Computed values

rubidium copper gold carbide Rb2CuAuC4 [No. 123], 1 + 1 superlattice by r2SCAN (remark: doubtful: two programs disagree under PBEsol) -> average distance between Au and its 2 nearest neighbours 1.977 Å